## Ga₄AsSb₃ (P4̄m2, tetragonal), Si replacing Ga (next to 2 As and 2 Sb), site fraction 1/16
LDA results
remark: doubtful: it includes the strain energy of another functional's geometry
ΔE_sub: 1.07 eV

## In₂NiTe₄ (I4̄, tetragonal), Cu replacing Ni, site fraction 1/5
HSE06 results
remark: doubtful: the cells may be in different spin or electronic states, so their differences needn't come from the stated change
ΔE_sub: -1.31 eV

## Zn₆W (Fm3̄m, cubic), Ag replacing Zn, site fraction 1/24
r²SCAN-L results
remark: doubtful: it includes the strain energy of another functional's geometry
ΔE_sub: 1.12 eV

## Ti6NbMoC4 (R3m), Pb substituting for Ti (site 1 of 2), 1 in 12
vdW-DF2 results
remark: doubtful: it includes the strain energy of another functional's geometry
ΔE_sub: 3.81 eV

## rutile-type SiO₂, Se replacing Si, site fraction 1/8
LDA results
ΔE_sub: 8.73 eV

## AuPd₃Te₈ (C2/m, monoclinic), As replacing Au, site fraction 1/4
SevenNet-l3i5 (machine-learned potential) results
ΔE_sub: 0.27 eV

## chalcopyrite InAgSe₂, Re replacing Ag, site fraction 1/10
PBEsol results
remark: doubtful
ΔE_sub: 3.56 eV

## Ni₃IrY₂ (R3̄m, rhombohedral), Au replacing Ir, site fraction 1/4
HSE06 results
remark: doubtful: it includes the strain energy of another functional's geometry
ΔE_sub: 0.35 eV

## Zr6IrSn2 (P-62m), Bi substituting for Sn, 1 in 6
PBEsol results
ΔE_sub: 0.33 eV

## AlNi₂Ti (P6₃/mmc, hexagonal), Tl replacing Al, site fraction 1/8
PBEsol results
ΔE_sub: 2.02 eV

## ZnCaBaSb₂ (Cmc2₁, orthorhombic), Te replacing Sb (8-fold site), site fraction 1/12
r2SCAN results
remark: doubtful
ΔE_sub: -0.48 eV

## Ge₅Si (P1̄, triclinic), Ga replacing Ge (site 5 of 5), site fraction 1/20
BEEF-vdW results
ΔE_sub: 0.17 eV

## α-Y₂NCl₃, S replacing Cl (3-fold site), site fraction 1/12
PBEsol results
ΔE_sub: 2.82 eV

## GaInCu₂Te₄ (I4̄2m, tetragonal), Cd replacing In, site fraction 1/4
HSE06 results
remark: doubtful: it includes the strain energy of another functional's geometry
ΔE_sub: 0.54 eV

## TiZr₃Hf₂N₆ (C2/m, monoclinic), Ta replacing Hf, site fraction 1/6
r2SCAN results
remark: doubtful
ΔE_sub: 1.64 eV

## BeAs₂ (C2/c, monoclinic), P replacing As (site 2 of 5), site fraction 1/16
r2SCAN results
ΔE_sub: -0.09 eV

## Co₆HfGe₄Si₂ (P312, trigonal), Pb replacing Ge (site 1 of 3), site fraction 1/12
HSE06 results
remark: doubtful: it includes the strain energy of another functional's geometry
ΔE_sub: 2.98 eV

## SnCuBa (P6̄m2, hexagonal), Ag replacing Cu, site fraction 1/8
HSE06 results
ΔE_sub: -0.17 eV

## Ni₃C (R3̄c, rhombohedral), Re replacing Ni, site fraction 1/24
r2SCAN results
ΔE_sub: 0.76 eV

## Zn₄Cd₃O₇ (Cm, monoclinic), Ga replacing Zn (site 1 of 4), site fraction 1/12
BEEF-vdW results
remark: doubtful: it includes the strain energy of another functional's geometry
ΔE_sub: -0.74 eV

## TaIrSi (F-43m), Os substituting for Ir, 1 in 16
PBEsol results
ΔE_sub: 1.60 eV

## Pb₆SSe₃Te₂ (Pmm2, orthorhombic), Bi replacing Pb (site 1 of 6), site fraction 1/24
AM05 results
remark: doubtful: it includes the strain energy of another functional's geometry
ΔE_sub: 0.45 eV

## BiMoTi₂ (P4/mmm, tetragonal), Ta replacing Ti, site fraction 1/16
HSE06 results
ΔE_sub: 0.65 eV

## Al₄CoRh₂ (P4/mmm, tetragonal), Ag replacing Rh (site 1 of 2), site fraction 1/8
PBEsol results
ΔE_sub: 2.41 eV